Computed values

r²SCAN with HSE06 band edges run on CaZr2TeO8 (#65), fluorine-on-oxygen substitution, Wyckoff position 4i (0, 0.32, 0), at the chemical potential limit that most favours the defect finished: E_f(q = +1, EF = E_VBM) = -1.79 eV, E_f(q = -1, EF = E_VBM) = 4.72 eV
r²SCAN+rVV10 run on C16H12MnN2O4 (#2) finished: E above hull = 219 meV per atom, cohesive energy = 5.28 eV/atom, theoretical density = 1.78 g cm⁻³
r²SCAN run on Ge(SO3)2 (#14), (001) surface plane, outermost layer a half layer of O, subsurface S, O, O, Ge, O, O, S and 2 O, from the bulk band edges finished: IP = 8.90 eV
r²SCAN run on UPd2Ge2 (#139), (103) surface plane, outermost layer Pd, subsurface Ge finished: site-projected magnetic moment of the outermost U atoms = 2.52 μB
r²SCAN run on GdCu2O4 (#15), (111) surface plane, outermost layer O, subsurface O and GdO, from the bulk band edges finished: IP = 5.25 eV
r²SCAN+U run on SrV3O7 (#59) finished: dNN(V–O) = 1.61 Å, dNN(Sr–O) = 2.45 Å
HSE06 run on C6H6CuN5 (#59), (010) surface plane, outermost layer 2 H (out of NH2), subsurface C, H, C, N (out of NH2), CuC2N3, NH2, C, C, H, H, C, C and NH2, from the bulk band edges finished: IP = 4.25 eV
r²SCAN+U run on CaNiCoF6 (#102), (110) surface plane, outermost layer 2 F, subsurface F, from the bulk band edges finished: electron affinity = 3.26 eV
r²SCAN+rVV10 with HSE06 band edges run on Al2Te5 (#12), nitrogen-on-tellurium substitution, Wyckoff position 4i (0.18, 0, 0.61), at the chemical potential limit that most favours the defect finished: defect formation enthalpy with the Fermi energy at midgap = 1.75 eV
r²SCAN run on C15 HfW2, (110) surface plane, outermost layer a half layer of W, subsurface HfW finished: outward displacement of the outermost W atoms relative to the slab centre = -0.22 Å
r²SCAN run on β-Ga2O3, pair made of a titanium-on-gallium substitution and an aluminum-on-gallium substitution finished: Eb (Al_Ga⁰ + Ti_Ga⁺¹ → (Al_Ga–Ti_Ga)⁺¹, positive = bound) = 0.01 eV, Eb (Al_Ga⁰ + Ti_Ga⁰ → (Al_Ga–Ti_Ga)⁰, positive = bound) = 0.03 eV
HSE06 run on P2S7 (P21/c), (110) surface, ending in S (out of PS) over S, S, P (out of PS) and S, from the bulk band edges finished: IP = 6.91 eV
r²SCAN with HSE06 band edges run on La2Si2O7 (#1), fluorine-on-oxygen substitution, under growth conditions most conducive to the defect, on the 1a site at (0.64, 0.04, 0.01) (remark: further charges may be stable) finished: defect formation enthalpy with the Fermi energy at midgap = -0.05 eV
r²SCAN+rVV10 run on C5H4N2O7U (#14) finished: E_exf (unrelaxed layer) = 23.6 meV/Å², stacking period per layer in the parent crystal = 4.09 Å, shortest interlayer contact = 1.73 Å
r²SCAN+rVV10 with HSE06 band edges run on Ta2Mo2O11 (#166), oxygen vacancy, lattice site 18h, frac. coords 0.16 0.84 0.08, in the growth limit where the defect forms most readily (remark: further charges may be stable) finished: E_f(q = +2, EF = E_VBM) = -4.21 eV, E_f(q = +1, EF = E_VBM) = -0.91 eV
r²SCAN run on Bi4Ge3O12 (I-43d), (110) surface, ending in O over half a plane of Bi, O and Ge finished: height of occupied surface states above the valence-band maximum (VBM) = 0.20 eV, surface LUMO depth below the bulk conduction band minimum = 0.74 eV, mean in-plane tensile surface stress = 0.0 N/m
HSE06 run on Sr2Fe3O3Se2 (#55), (110) surface plane, outermost layer Fe, subsurface O, from the bulk band edges finished: electron affinity = 2.17 eV
HSE06 run on Ba2P2TeO9 (P-1), N on O's site, site 2i at 0.47 0.7 0.81 finished: (+1/0) level relative to the valence band maximum = 0.95 eV, (+1/0) level's depth below the conduction band minimum = 4.21 eV, (0/−1) level relative to the valence band maximum = 1.51 eV, (0/−1) level's depth below the conduction band minimum = 3.65 eV
r²SCAN run on SrLuCuSe3 (#63), (001) surface plane, outermost layer a half layer of SrCuSe, subsurface Se finished: surface energy σ = 0.61 J/m2
HSE06 run on Sb2S3 (#11), (011) surface plane, outermost layer 2 Sb, subsurface S, from the bulk band edges finished: IP = 5.04 eV
HSE06 run on scheelite-type NaReO4, (112) surface plane, outermost layer O, subsurface O, O and O, from the bulk band edges finished: IP = 9.15 eV
r²SCAN run on AgTi4(PO4)6 (P-1), (100) surface, ending in O (out of AgO2) over O finished: work function = 7.90 eV
r²SCAN run on Sc6CP2Se3 (#12), (100) surface plane, outermost layer ScPSe, subsurface Sc finished: work function = 3.56 eV
r²SCAN+rVV10 with HSE06 band edges run on SbOF3 (P-1), interstitial H, in equilibrium with the phases into which the crystal would decompose finished: E_f(q = +1, EF = E_VBM) = -2.38 eV, E_f(q = 0, EF = E_VBM) = 1.61 eV, E_f(q = -1, EF = E_VBM) = 5.04 eV